| crystal | symmetry | case | method | result |
|---|---|---|---|---|
| C₁₆Co₃CrNO₁₄ | P2₁/m, #11 | at 2 GPa | r2SCAN+rVV10 | distance from Co to its farthest first-shell neighbor 1.882 Å; ΔV/V -10.39 % |
| FeCoNi₂ | Pmm2, #25 | - | DFT (PBEsol) | distance from Co to its farthest first-shell neighbor 2.470 Å |